First-principles data

r²SCAN+rVV10 predicts that a surface Ni atom (bonded to 4 Si, and to N of the adsorbate; level with the adsorbate-free surface's top heavy atom) beside reacted NF3 (split into N (on Ni and Si) and 3 × F (on Si)) on clean NiSi(010) (Pnma setting, b the shortest axis) (coverage 0.89 per nm²) (remark: the thin slab distorts; the surface is metastable, as it has a lower form; other products may be lower) has a length of the shortest nickel–silicon bond of 2.25 Å, a longest Ni–Si bond length of 2.45 Å and a r(Ni_surf–N_ads) of 1.95 Å.
DFT-PBEsol gives amorphous Cu65Al35 (melt-quenched) (remark: one sample is partly crystalline; a learned potential made the glass) a representative Al-to-nearest-Al distance of 2.73 Å, an Al-to-closest-Cu separation (typ.) of 2.43 Å and a representative Cu-to-nearest-Cu distance of 2.44 Å.
scalar-relativistic Hartree-Fock gives an isolated Si⁰–Ru⁰ atom pair (lowest electronic state found, relative to the separate atoms) (remark: not checked against measurements) a pair potential V(r) at r = 0.5 Å of 1162.1 eV, a pair potential V(r) at r = 0.6 Å of 664.5 eV, a pair potential V(r) at r = 0.7 Å of 405.2 eV, a pair potential V(r) at r = 0.8 Å of 255.6 eV, a pair potential V(r) at r = 0.9 Å of 162.3 eV and a pair potential V(r) at r = 1 Å of 102.3 eV.
transition-state theory on optB88-vdW//r²SCAN+rVV10 predicts that the reaction RuCp2 → C10H9Ru* + H* (by C-H scission, on the surface's metal atoms; RuCp2 = bis(cyclopentadienyl)ruthenium) at a full inhibitor layer of butanal (bound by butanal → C4H7O* + ½ H2; 5.6 per nm²) on clean TiN(100) surface (1.78 nm² cell, gas at 10 Pa) (remark: not checked against measurements; from a constrained structure, not a true saddle; the final products' energy is unknown; with estimated vibrations) has a log10 of the net rate per site in s⁻¹ at 150 °C, ignoring competing reactions of -57.9, a log10 of the net rate per site in s⁻¹ at 250 °C, ignoring competing reactions of -46.8 and a log10 of the net rate per site in s⁻¹ at 350 °C, ignoring competing reactions of -39.2.
RPBE//rev-vdW-DF2 predicts that cyclo[C(CH3)CH2CH2CH2CH2]* → cyclo[C(CH3)CH2CH2CH2CH]* + H* on Ru(0001) has an Ea from the adsorbed reactant of 0.26 eV.
rev-vdW-DF2 gives MoO2(CH3)I* dissociation into MoO2I* and CH3* on Mo(110) (remark: this method puts whole depositions too far uphill; a bond is so stretched that an adsorbate may be little more than its pieces) a surface reaction energy ΔE, each adsorbate in its own cell of -0.59 eV.
HSE06 (relaxed in HSE06) gives fluorine substituting for oxygen in amorphous indium gallium zinc oxide (In:Ga:Zn = 2:2:1) (at an O site originally bonded to Ga at 1.79 Å, In at 2.10 Å, In at 2.12 Å) (remark: a learned potential made the glass; not checked against measurements; one site in one model) a (+1/-1) transition level below the conduction band of -0.57 eV.
ωB97M-V/SMD//B3LYP-D4 with no outer waters and a literature proton hydration energy gives the aqueous half-reaction [VOF4(H2O)]⁻ + e⁻ ⇌ [VOF4]²⁻ + H2O (remark: this method missed its lab check; the method's mean absolute error on like measurements is 0.49 V) an E°_red (vs. SHE) of 0.82 V.
ωB97M-V//ωB97X-D3(BJ) predicts that SiF3(NH2)⁺ → SiF2(NH2)⁺ + F (gas phase) (remark: not checked against measurements) has a fragmentation energy at 0 K of 3.80 eV.
RPBE//r²SCAN+rVV10 gives the etch reaction ZrF4(s) + HBr(g) → ZrF3Br(g) + HF(g) of ZrF4 (bulk) (space group C2/c) (remark: only r2SCAN+rVV10 has a lab check's verdict) an overall reaction energy, normalised to the number of atoms removed of 0.61 eV.
r²SCAN with HSE06 band edges predicts that interstitial Ti in ScAl7N8 (space group Cm) (an ordered alloy) (remark: a lower state may be missing; an unsure finite-size correction; such peaks were too low in GaN) has an Eem (radiative e⁻ capture, initial charge +3) of 2.23 eV.
transition-state theory on rev-vdW-DF2//r²SCAN+rVV10 gives SiH3Cl adsorbed on Ge(100)-(2×1), with one H on each dimer atom (1.28 nm² cell, gas at 10 Pa) (remark: not checked against measurements) a log10 of the equilibrium fractional coverage of the molecular (non-dissociated) precursor state at 250 °C, ignoring its reactions of -9.4.
binary-encounter-Bethe (BEB) theory on Hartree-Fock orbitals with an ωB97M-V threshold predicts that gaseous Ti(OiPr) (name: isopropoxotitanium) (remark: not checked against measurements; Hartree-Fock's electronic state may differ from DFT's; a ground state's spin is unsure) has an ionization rate constant Kiz for Maxwellian electrons at Te = 2 eV of 1.8e-15 m³/s, an ionization rate constant Kiz for Maxwellian electrons at Te = 3 eV of 7.3e-15 m³/s, an ionization rate constant Kiz for Maxwellian electrons at Te = 5 eV of 2.9e-14 m³/s and an ionization rate constant Kiz for Maxwellian electrons at Te = 10 eV of 1.1e-13 m³/s.
RPBE ΔSCF on r²SCAN+rVV10 geometries gives a surface Co atom (bonded to 7 Si, and to 2 C of the adsorbate; 0.6 Å below the adsorbate-free surface's top heavy atom) beside intact adsorbed C2H2 on clean CoSi2(111) surface with Si–Co–Si trilayer termination (coverage 0.91 per nm²) (remark: its lab check passed, but had no case like this; its calibration, in a metal, may not carry over) a Co 2p3/2 core-level binding energy relative to EF (calibrated against one experimental peak) of 778.56 eV.
RPBE//r²SCAN+rVV10 gives the reaction Al(CH3)* + F* + Al(CH3)3(g) → Al(CH3)2* + AlF(CH3)2(g) at a top Al atom (originally bonded to 2 O and 2 F) on F-covered amorphous Al2O3 (7.2 F atoms/nm²) (1.11 nm² cell) (remark: not checked against measurements; a state may be metastable; one patch of a glass that a learned potential made; the surface is metastable, as it has a lower form) a reaction energy ΔE for taking up the ligand of 0.09 eV.
DD-RSH-CAM gives a silicon interstitial in α-beryllium oxide (remark: a lower state may be missing; the host's gap may be too wide; this method missed its lab check) a (+4/+2) transition level above the valence band of 5.36 eV, a (+4/+2) transition level below the conduction band of 6.32 eV, a (+2/0) transition level above the valence band of 7.63 eV, a (+2/0) transition level below the conduction band of 4.04 eV, a (0/-1) acceptor level above the valence band of 7.99 eV and a (0/-1) acceptor level below the conduction band of 3.68 eV.
DFT-r2SCAN predicts that an O atom (bonded to 1 In, 1 Ga and 1 Zn; to 1 In, 1 Ga and 3 Zn without the defect; 2.89 Å from the defect) at an O vacancy (charge +2; the missing O was bonded to 2 In and 2 Zn; nearest metals Zn at 1.7 Å, In at 2.6 Å, Ga at 3.0 Å, Zn at 3.1 Å and Zn at 3.2 Å) in amorphous In-Ga-Zn oxide (In:Ga:Zn = 1:1:2) (remark: not checked against measurements; a learned potential made the glass; includes a lasting rearrangement of the glass; without the cell's charged background, about 0.2 eV higher per unit of positive charge; with the core hole its sign may differ) has an O 1s binding energy shift without final-state effects, relative to the O average in the defect-free film of 0.62 eV and an initial-state O 1s core-level binding energy shift relative to the same atom in the defect-free structure of 0.02 eV.
PBEsol on rescaled r²SCAN geometries predicts that an unsupported (100) film with a thickness of 1.73 nm, made of iridium (space group Fm-3m) (9 atomic layers, 300 K, current along [011]) (remark: not checked against measurements) has a ballistic conductance per unit width at E − EF = -0.2 eV of 35.9 G₀/nm, a ballistic conductance per unit width at E − EF = -0.1 eV of 34.5 G₀/nm, a ballistic conductance per unit width at E − EF = +0.1 eV of 38.8 G₀/nm and a ballistic conductance per unit width at E − EF = +0.2 eV of 39.8 G₀/nm.
DFT-r2SCAN gives a Zn atom (bonded to 4 O; 3.10 Å from the defect) at interstitial H (charge -1; as H on metal; nearest metals Zn at 1.6 Å, Zn at 1.8 Å, Zn at 2.3 Å, Zn at 3.1 Å and In at 3.3 Å) in a-In-Zn-O (cation ratio In:Zn = 1:2) (remark: not checked against measurements; a learned potential made the glass; usually not the lowest form at this charge; includes a lasting rearrangement of the glass; without the cell's charged background, about 0.2 eV higher per unit of positive charge; with the core hole its sign may differ) a Zn 1s binding energy shift without final-state effects, relative to the Zn average in the defect-free film of -0.36 eV and an initial-state Zn 1s core-level binding energy shift relative to the same atom in the defect-free structure of -0.27 eV.
ωB97X-D3(BJ) predicts that gaseous Si(NH2)⁺ (singlet, cation of: amidosilicon) has a q_Hirshfeld(Si) of 0.84 e and a Hirshfeld charge on the NH2 ligand of 0.16 e.
B2GP-PLYP-D3(BJ)//ωB97X-D3(BJ) predicts that the dissociation of gaseous Al(O2CH)3 into Al(O2CH)2 and O2CH (remark: not checked against measurements) has a bond dissociation energy at 0 K of 6.13 eV.
LAK ΔSCF on r²SCAN geometries gives an O atom (neighbours Ga at 1.85 Å (which has 5 O), Zn at 2.02 Å (4 O), In at 2.09 Å (4 O); 3.32 Å from the defect) at an O vacancy holding two H (charge 0; as two H on metals; the missing O was bonded to 2 In and 1 Ga; nearest metals In at 2.0 Å, Ga at 2.0 Å, In at 2.9 Å, Ga at 3.6 Å and Ga at 3.9 Å) in amorphous InGaZnO4 (remark: not checked against measurements; a learned potential made the glass; includes a lasting rearrangement of the glass) an O 1s binding energy relative to the average for oxygen in the defect-free film of -0.41 eV.
transition-state theory on optB88-vdW//r²SCAN+rVV10 gives the reaction MoCl5 → MoCl4* + Cl* at a full inhibitor layer of 1,2-ethanedithiol (bound by ethanedithiol → C2H4* + 2 S* + H2; 2.0 per nm²), less one molecule per cell, on clean (110) facet of W (1.48 nm² cell, gas at 10 Pa) (remark: not checked against measurements; the inhibitors move aside, over an unknown barrier; with estimated vibrations) a log10 of the net rate per site in s⁻¹ at 250 °C, ignoring competing reactions of 4.1, a log10 of the net rate per site in s⁻¹ at 400 °C, ignoring competing reactions of 4.1 and a log10 of the net rate per site in s⁻¹ at 550 °C, ignoring competing reactions of 4.0.
r²SCAN ΔSCF on r²SCAN+rVV10 geometries predicts that a surface Hf atom (bonded to 6 O, and to O of the adsorbate; 0.8 Å below the adsorbate-free surface's top heavy atom; one of 2 alike) beside reacted H2O2 (split into HO2 (on Hf) and H (on O)) on clean monoclinic HfO2(-111) surface (coverage 0.76 per nm²) (remark: its lab check passed, but had no case like this; other products may be lower; less sure for a transition metal in a compound) has a Hf 4f7/2 binding energy shift relative to the substrate peak of -0.06 eV, a Hf 4f7/2 initial-state shift vs. the substrate line of -0.22 eV and a final-state relaxation term in BE(Hf 4f7/2) − BE(substrate Hf 4f7/2) of 0.16 eV.